r2SCAN gives monoclinic Mn4PSbAs2 (No. 8) (remark: doubtful: this method may have relaxed the cell to another structure than the given one) an average DOS within approximately ±0.4 eV of the Fermi level of 0.433 states/eV per atom, a spin polarisation near the Fermi level of 6.89 %, a maximum local spin moment of 3.878 μ_B and a mixing energy relative to Mn4PAs3 and Mn4PSb3 in the Pm structure of 21.56 meV atom⁻¹.
PET-OMat-S (machine-learned potential) predicts that CsAgRuBr5Cl (P1) has a V/N of 38.0 A^3/atom.
PBEsol predicts that tetragonal In6GaN7 (No. 119) has a C33 of 185.2 GPa, a C44 of 84.39 GPa, a ν (Hill average) of 0.321 and an empirically predicted hardness H_V of 8.652 GPa.
LDA predicts that a (1 1 1) slab of L12 NbRh3 (11.1 Å thick layer) (remark: doubtful: it includes the strain energy of another functional's geometry) has a specific surface energy of 2.81 J m-2.
rVV10 predicts that hexagonal MoVSe4 (No. 187) has a lattice parameter along the a axis of 3.367 angstrom and a lattice parameter c of 12.96 angstrom.
WC predicts that a (1 0 0) slab of tetragonal Ag5Cu3 (No. 107) (9.9 Å thick layer) has a computed electronic band gap of 0.00 eV.
PBEsol gives a (11-20) slab of hexagonal KBaSb (No. 194) (11.9 Å thick layer) a computed min. direct gap of 0.185 eV.
r2SCAN gives tetragonal YSc4Pd5 (No. 123) an E_f of -0.92 eV/atom.